DFT results

Calculations on cleavage through a sheet of S on Mo sites in the (110) plane of cubic molybdenum (Im-3m, no. 229) (S areal density 3.56 nm⁻², i.e. 1 per 4 in-plane primitive cells, uncharged cell, interlayer spacing 2.23 Å at the cut) with r²SCAN+rVV10 on r²SCAN geometries (remark: not checked against measurements) yield a change in rigid work of separation per S atom relative to the pure crystal of -2.28 eV, a maximum traction under rigid separation (estimated at the r2SCAN peak-traction opening) of 32.5 GPa and a relative shift of the maximum traction from the pure-crystal value, estimated at the opening of maximum traction in r2SCAN of -21.6 %.